thermal ALD of Ru on Ru(10-15) from Ru(dmpd)2, then HCOOH, doses: 10 Pa for 2 s then 100 Pa for 10 s, with 5 s purges, dmpd: 2,4-dimethylpentadienyl; a mean-field microkinetic model on rev-vdW-DF2 (worse than guessing on published processes) (remark: this model missed its lab check; every site acts as a step edge in the model; the precursor already loosens a ligand as it lands; the model has no sink for the precursor's carbon, so any that stays limits growth; no growth of Ru; that may be false, as this functional puts deposition too far uphill); net GPC (Ru, 200 °C): 0.085 atoms/nm²